We ran DFT-PBEsol on a (001) film of MoCoGe (about 14 Å thick (on the ordered crystal's own axes), with Zr for the outermost Mo) and found that its workfunction is 3.58 eV.

We ran hybrid DFT (HSE06) on a neutral Al-on-Zr antisite (14-fold site) in Zr3AlC (Cmcm) (30-atom cell) and found that its electronic density of states near the Fermi level (within about 0.4 eV) is 0.490 states/eV per atom.

When the point defect Sn_{Al} (next to 3 N) in Ga3Al3N4As2 (P3m1) (1 out of 9) is calculated with DFT (r2SCAN), the electronic density of states near the Fermi level (within about 0.4 eV) is 0.082 states/eV per atom.

We ran DFT (r2SCAN) on the neutral point defect V_{Te} in SnCr2Te4 (I41/amd) (28-atom cell, chemical potentials of the pure elements) and found that its formation enthalpy is 1.25 eV.

We ran hybrid DFT (HSE06) on a neutral Ge-on-C antisite in Hf4C2SiGe (P-6m2) (32-atom cell) and found that its electronic density of states near the Fermi level (within about 0.4 eV) is 0.300 states/eV per atom.

We ran DFT-PBEsol on TaNb2W2Mo (Amm2) and found that its enthalpy of formation is -0.09 eV per atom.

When Au3Cu2 (Immm) is calculated with DFT (r2SCAN), the electronic density of states near the Fermi level (within about 0.2 eV) is 0.268 states/eV per atom.

When a Ca2AlGeAs(0 1 0) slab (P21/m) (film thickness 12.7 Å) is calculated with HSEsol, the calculated minimum direct band gap is 1.019 eV.